compound & functional & remark & result \\
\hline
a-Zr$_{0.94}$Hf$_{0.06}$O$_2$ & r²SCAN with HSE06's shift & a learned potential made the glass & theoretical Tauc bandgap E$_g$ 5.00 eV; refractive index n at λ = 633 nm 2.207 \\
amorphous Al34Ca34Si32 oxynitride with 31% N & r²SCAN with HSE06's shift & a learned potential made the glass & theoretical Tauc bandgap E$_g$ 4.90 eV; refractive index n at λ = 633 nm 1.779 \\
amorphous Al$_2$O$_3$-doped TiO$_2$ (17.6 mol% Al$_2$O$_3$) & r²SCAN with HSE06's shift & a learned potential made the glass & theoretical Tauc bandgap E$_g$ 4.09 eV; refractive index n at λ = 633 nm 2.208 \\
a-Al$_2$O$_3$-Lu$_2$O$_3$ (32 mol% Lu$_2$O$_3$, balance Al$_2$O$_3$) & r²SCAN with HSE06's shift & a learned potential made the glass & theoretical Tauc bandgap E$_g$ 5.51 eV; refractive index n at λ = 633 nm 1.784 \\
a-Te$_{36}$Se$_{30}$As$_{27}$S$_7$ & r²SCAN with HSE06's shift & a learned potential made the glass; this method failed a lab check: Tauc gap, between like materials & theoretical Tauc bandgap E$_g$ 0.997 eV \\
a-Si$_{0.74}$Al$_{0.16}$B$_{0.1}$O$_{1.18}$N$_{0.46}$ & r²SCAN with HSE06's shift & a learned potential made the glass & theoretical Tauc bandgap E$_g$ 5.34 eV; refractive index n at λ = 633 nm 1.642 \\
a-Se$_{40}$As$_{23}$Si$_{19}$Ge$_{18}$ & r²SCAN with HSE06's shift & a learned potential made the glass; this method failed a lab check: Tauc gap, between like materials & theoretical Tauc bandgap E$_g$ 1.32 eV \\
a-Ta$_2$O$_5$-GeO$_2$ (41.3 mol% GeO$_2$, balance Ta$_2$O$_5$) & r²SCAN with HSE06's shift & a learned potential made the glass & theoretical Tauc bandgap E$_g$ 4.79 eV; refractive index n at λ = 633 nm 2.018 \\
a-Ge$_{42}$Se$_{31}$Te$_{27}$ & r²SCAN with HSE06's shift & a learned potential made the glass; this method failed a lab check: Tauc gap, between like materials & theoretical Tauc bandgap E$_g$ 0.744 eV \\
a-Si$_{0.63}$Sr$_{0.21}$Y$_{0.09}$Ca$_{0.07}$O$_{1.28}$N$_{0.26}$ & r²SCAN with HSE06's shift & a learned potential made the glass & theoretical Tauc bandgap E$_g$ 5.49 eV; refractive index n at λ = 633 nm 1.696 \\
a-HfO$_2$-Y$_2$O$_3$-Al$_2$O$_3$ (23.7 mol% Y$_2$O$_3$ and 20.1 mol% Al$_2$O$_3$, balance HfO$_2$) & r²SCAN with HSE06's shift & a learned potential made the glass & theoretical Tauc bandgap E$_g$ 5.70 eV; refractive index n at λ = 633 nm 1.954 \\
amorphous Ge47Se30Te23 & r²SCAN with HSE06's shift & a learned potential made the glass; this method failed a lab check: Tauc gap, between like materials & theoretical Tauc bandgap E$_g$ 0.641 eV \\
a-Se$_{57}$As$_{38}$In$_5$ & r²SCAN with HSE06's shift & a learned potential made the glass; this method failed a lab check: Tauc gap, between like materials & theoretical Tauc bandgap E$_g$ 1.39 eV \\
a-Zr$_{0.85}$Hf$_{0.15}$O$_{1.74}$N$_{0.17}$ & r²SCAN with HSE06's shift & a learned potential made the glass & theoretical Tauc bandgap E$_g$ 4.07 eV; refractive index n at λ = 633 nm 2.262 \\
a-Al$_{0.54}$La$_{0.25}$Y$_{0.13}$Hf$_{0.08}$O$_{0.79}$N$_{0.5}$ & r²SCAN with HSE06's shift & a learned potential made the glass & theoretical Tauc bandgap E$_g$ 3.83 eV; refractive index n at λ = 633 nm 2.089 \\
amorphous La60Al40 oxide & r²SCAN with HSE06's shift & a learned potential made the glass & theoretical Tauc bandgap E$_g$ 5.35 eV; refractive index n at λ = 633 nm 1.935 \\
a-Se$_{44}$Ge$_{27}$As$_{23}$S$_6$ & r²SCAN with HSE06's shift & a learned potential made the glass; this method failed a lab check: Tauc gap, between like materials & theoretical Tauc bandgap E$_g$ 1.35 eV \\
a-ZrO$_2$-TiO$_2$ (44 mol% TiO$_2$, balance ZrO$_2$) & r²SCAN with HSE06's shift & a learned potential made the glass & theoretical Tauc bandgap E$_g$ 4.30 eV; refractive index n at λ = 633 nm 2.288 \\
a-Al$_{0.9}$Si$_{0.1}$ON$_{0.37}$ & r²SCAN with HSE06's shift & a learned potential made the glass & theoretical Tauc bandgap E$_g$ 4.77 eV; refractive index n at λ = 633 nm 1.774 \\
a-Hf$_{0.69}$Al$_{0.17}$Y$_{0.14}$O$_{0.74}$N$_{0.74}$ & r²SCAN with HSE06's shift & a learned potential made the glass & theoretical Tauc bandgap E$_g$ 3.40 eV; refractive index n at λ = 633 nm 2.367 \\
amorphous Ge15In15Te70 & r²SCAN with HSE06's shift & a learned potential made the glass; this method failed a lab check: Tauc gap, between like materials & theoretical Tauc bandgap E$_g$ 0.655 eV \\
a-Hf$_{0.91}$Si$_{0.09}$O$_2$ & r²SCAN with HSE06's shift & a learned potential made the glass & theoretical Tauc bandgap E$_g$ 5.61 eV; refractive index n at λ = 633 nm 2.037 \\
amorphous Ge29In14Se40Te17 & r²SCAN with HSE06's shift & a learned potential made the glass; this method failed a lab check: Tauc gap, between like materials & theoretical Tauc bandgap E$_g$ 0.861 eV \\
amorphous As43Sb18Se39 & r²SCAN with HSE06's shift & a learned potential made the glass; this method failed a lab check: Tauc gap, between like materials & theoretical Tauc bandgap E$_g$ 1.02 eV \\